Simulation summary

| Compound | System | Method | Remark | Distance from Ba to its nearest atom [Å] |
|---|---|---|---|---|
| interstitial Ba atom in amorphous hydrogenated silicon carbonitride, a-SiCN:H, containing 39 at.% H | charge 0, mean over cells' lowest sites | r²SCAN | this method missed its lab check; the glass is a bond-switching model | 2.53 |